Simulation summary

Formula & Symmetry & Case & Theory & Remark & Result \\
\hline
gaseous Se(NEtMe)2 & - & name: bis(ethylmethylamido)selenium & binary-encounter-Bethe (BEB) theory on Hartree-Fock orbitals with an ωB97M-V threshold & not checked against measurements & k_ion (Maxwellian electrons, kBT = 2 eV) 8.7e-16 m³/s; k_ion (Maxwellian electrons, kBT = 3 eV) 5.8e-15 m³/s; k_ion (Maxwellian electrons, kBT = 5 eV) 3.4e-14 m³/s; k_ion (Maxwellian electrons, kBT = 10 eV) 1.7e-13 m³/s \\
ferroelectric orthorhombic hafnium(IV) oxide & - & hydrogen–fluorine complex (H_{i}–F_{O}), charge -1, spin 1/2, on the O site with 3 Hf at a mean 2.10 Å, about C1 symmetry, nucleus: O with 4 Hf at 2.10 to 2.24 Å, 3.93 Å from the atom with the most spin & PBEsol on HSE06 geometries & this charge is never the stable one; the electron may be partly the host's own & ¹⁷O isotropic hyperfine coupling constant -9.59 MHz; uniaxial hyperfine constant b of the oxygen-17 nucleus (A∥ = a + 2b) -3.42 MHz; oxygen-17 quadrupole coupling constant (QCC) -1.43 MHz; Voronoi spin population of the atom 0.058 electrons \\
an N dangling bond (backed by two Si) near the interface of Si3N4 on the polar faces of GaN & - & 5.3 Å into the amorphous Si3N4 from interface 1, the Ga face, (0001), of GaN against Si3N4 & r2SCAN & one site in one model; shallow levels aren't counted & thermodynamically stable charge state for EF at the GaN valence band maximum 1 e; stable charge state for the Fermi level at the GaN conduction band minimum -1 e \\
clean Pt(111) & - & C atom (bonded to H, O and 2 C) of intact adsorbed iPrOH, adsorption density 0.94 nm⁻² & r2SCAN ΔSCF on r2SCAN+rVV10 geometries & not checked against measurements & core-level C 1s binding-energy shift (relative to C bonded to H, O and 2 C in gaseous iPrOH, after adding the adsorbate-free surface's work function) -0.77 eV; initial-state part of the C 1s shift (relative to C bonded to H, O and 2 C in gaseous iPrOH, after adding the adsorbate-free surface's work function) 1.59 eV; final-state (screening) part of the C 1s shift (relative to C bonded to H, O and 2 C in gaseous iPrOH, after adding the adsorbate-free surface's work function) -2.36 eV \\
am-Al2O3 with a surface OH concentration of 7.2 per nm² & - & C atom (bonded to H, 2 C and Zr; one of 5 alike) of intact adsorbed ZrCp(NMe2)3, adsorption density 0.45 nm⁻² & HSE06 ΔSCF on r2SCAN+rVV10 geometries & its lab check passed, but had no case like this; one small patch, and a learned potential made the glass; the surface is metastable, as it has a lower form; at best metastable, as a reacted form is lower; a bond of the surface opens & binding energy Eb of the carbon 1s level with respect to the vacuum level of the surface without adsorbates (calibrated to one measured line) 290.37 eV \\
the gas-phase dissociative electron attachment e⁻ + Hf(SiCl3)(NMe2)3 → Hf(SiCl3)(NMe2)2 + NMe2⁻ & - & - & B2GP-PLYP-D3(BJ)//ωB97X-D3(BJ) & not checked against measurements & thermodynamic threshold (T = 0 K) 4.17 eV \\
Ti/2H-WSe2 (adatom on a free-standing monolayer, εxx = εyy = +4%) & - & - & rev-vdW-DF2 & depends on the cell's size; the same atoms are lower as another defect; such values missed their lab check & acceptor ionization energy (0/−1) 0.90 eV; charge-state transition level (0/−1) under the CBM 0.20 eV; Fermi-level position of the 0/-1 charge-state transition, with the vacuum level as zero -4.53 eV \\
AlAs (space group F-43m) doped with 6.8×10²⁰ cm⁻³ S occupying 3.12% of the As sublattice & - & neutral dopants in a periodic supercell, undoped r2SCAN lattice parameters, without SOC & r2SCAN & not checked against measurements & Fermi level relative to the conduction band minimum 0.322 eV \\
zircon-type hafnium(IV) silicate & - & yttrium–fluorine complex (Y_{Hf}–F_{O}), charge -1, spin 1/2, about Cs symmetry, nucleus: Si with 4 O at 1.64 to 1.68 Å, 2.89 Å from the atom with the most spin & HSE06 & this charge is never the stable one; the isotropic part lacks core polarization & Si-29 contact hyperfine constant -25.7 MHz; silicon-29 dipolar hyperfine coupling constant (A∥ − A_iso)/2 -8.11 MHz \\
the reaction Al(CH3CH(CH2)CH3)2Cl* → Al(CH3CH(CH2)CH3)Cl* + CH3CH(CH2)CH3* on Al/Cu-terminated θ-CuAl2(101) & - & - & rev-vdW-DF2 & this method puts whole depositions too far uphill & reaction energy with each species adsorbed separately -0.02 eV \\
SiH(CH3)3 adsorbed on Ir(111) with an Cl precoverage of 7.8 nm⁻² & - & periodic surface cell of 1.03 square nanometres & optB88-vdW//rev-vdW-DF2 & the same calculation in rev-vdW-DF2 missed its lab check on clean surfaces; it may split as it lands; the search may have missed a lower arrangement of the layer & change in adsorption energy relative to the clean surface (positive = weaker binding) 0.11 eV \\
the aqueous cleavage of the Si-O bond of Si(OSiH3)2(CH3)-OSiH3 (a cluster model of a low-k organosilicate) by H2F3⁻ & - & 3 further explicit waters, etchant at 1 mol/L, associative path & ωB97M-V/SMD//B3LYP-D4 & this method missed its lab check & ΔG(INT) vs. separated reactants (adduct, 25 °C) 53.7 kJ/mol \\
the reaction Sc(Me-amd)(Cp)* → Sc(Me-amd)* + (Cp)* on Sc/Si-terminated ScSi(010) (axes c < a < b) & - & Me-amd: N,N'-dimethylacetamidinate & harmonic transition-state theory on RPBE//rev-vdW-DF2 & - & decadic logarithm of the forward rate coefficient in s⁻¹ at 200 °C -3.4; decadic logarithm of the forward rate coefficient in s⁻¹ at 300 °C -0.5; decadic logarithm of the forward rate coefficient in s⁻¹ at 400 °C 1.5; log10 of the reverse reaction rate per site in s⁻¹ at unit coverages and 300 °C 8.3 \\
AlSc & #221 & randomly distributed substitutional Sc on Al sites, starting from ferromagnetic order, with defects on 12% of aluminum positions, or 6.1 out of 100 sites in the crystal & r2SCAN on PBEsol geometries & this functional tends to overestimate metals' moments; relaxed without spin & site-averaged absolute magnetic moment 0.06 Bohr magnetons; highest absolute value of the atom-resolved magnetic moments mi 0.59 Bohr magnetons \\
amorphous In-Zn oxide (In:Zn = 5:1) & - & O atom (bonded to 4 In; 3.42 Å from the defect) at interstitial H (charge -1; as H on metal; nearest metals In at 1.8 Å, In at 2.1 Å, In at 2.8 Å, In at 3.1 Å and In at 3.2 Å) & HSE06 on r2SCAN geometries & such values missed their lab check; a learned potential made the glass; usually not the lowest form at this charge & NQCC C_Q for ¹⁷O 1.51 MHz \\
monoclinic zirconium(IV) oxide & - & arsenic-for-oxygen substitution (As_{O}), on O bonded to 3 Zr at 2.09 Å on average, magnetization 0 μB per cell at charge +5 and 1 μB per cell at charge +4, not the lowest-energy form at charge +4 & HISS & it has rearranged away from the named sites; one charge is never the lowest (negative U); such values missed their lab check & FWHM at 0 K of the luminescence from electron capture by a centre of charge +5 0.49 eV \\
substitutional Ge at the Ti site 1.1 Å below the Si/Ti-terminated Ti5Si3(0001) surface & - & - & r2SCAN+rVV10 on rescaled rev-vdW-DF2 geometries & the same calculation in rev-vdW-DF2 missed its lab check on pure metals; the slab may have a lower magnetic state & energy to replace one titanium atom with germanium using the elemental solids as reservoirs 2.20 eV; segregation energy ΔE_seg referenced to a like site 3.8 Å beneath the surface (negative values favour this site) -0.04 eV \\
gas-phase dissociation AsMe2(OSiMe3)⁻ (in loosely held pieces) → AsMe2⁻ + OSiMe3 & - & - & ωB97M-V//ωB97X-D3(BJ) & not checked against measurements; the ion is at best metastable & dissociation energy at 0 K 2.80 eV \\
Mo(110) with half a monolayer of O adsorbed at three-fold hollows in a (2×1) pattern & - & surface Mo atom (bonded to 2 O and 10 Mo, and to C of the adsorbate; 1.1 Å below the adsorbate-free surface's top heavy atom) beside intact adsorbed CF2, adsorption density 0.89 nm⁻² & r2SCAN on r2SCAN+rVV10 geometries & - & net Bader charge of the molybdenum atom in the ground state 0.80 e; Q_Bader of Mo (final state, incl. core-hole charge) 0.32 e \\
gallium mononitride (GaN) & - & cadmium–calcium complex (Cd_{Ga}–Ca_{Ga}), net magnetization 0 μB (q = 0), 1 μB (q = -1) & r2SCAN & the spin is unsure; may be a broken-symmetry spin state; depends on the cell's size; such values missed their lab check & FWHM at 0 K of the luminescence from electron capture by a centre of charge 0 0.28 eV \\
bare rutile SnO2(110) & - & ordered monolayer of the carboxylic acid C8H8O2 (R-COOH → RCOO* + H*, R = benzyl, H* on a surface anion), 2.33 molecules per nm², 1 per cell & rev-vdW-DF2 & this kind of calculation missed its lab check; sensitive to the slab's thickness; such changes were mostly too negative & vacuum level shift ΔE_vac on coating, excluding band bending -2.20 eV \\
wurtzite AlN & P63mc & Hf on Al's site, charge -1, spin 1, about Cs symmetry, nucleus: N with 4 Al at 1.84 to 1.91 Å, 3.53 Å from the atom with the most spin & HSE06 & the ground state is unsure & ¹⁴N Fermi contact hyperfine constant 26.6 MHz; axial part b of the ¹⁴N hyperfine interaction (A∥ = a_iso + 2b) 1.64 MHz; quadrupolar coupling constant CQ for nitrogen-14 -0.38 MHz; quadrupole asymmetry parameter 0.06; Voronoi spin population of the atom 0.104 electrons; local s-channel spin population (PAW-sphere projection) 0.017 electrons \\
InP(110) surface carrying 0.7 adsorbed oxygen atoms per nm², with no adsorbates beforehand & - & reaction 1/2 O2(g) → O(surface), in-plane supercell area: 1.47 nm2 & RPBE//r2SCAN+rVV10 & r2SCAN+rVV10 missed its lab check on metals; this coverage is unstable against its neighbours, or a lower structure was missed & integral reaction energy at this coverage, averaged from zero coverage -1.56 eV \\
bare TiN(100) & - & ordered monolayer of the carboxylic acid C7HF5O2 (R-COOH → RCOO* + ½ H2, R = pentafluorophenyl) & r2SCAN+rVV10 on rev-vdW-DF2 geometries & this kind of calculation missed its lab check & grafting density giving the lowest per-molecule energy (of 2.8, 3.2 and 3.74) 3.74 molecules/nm² \\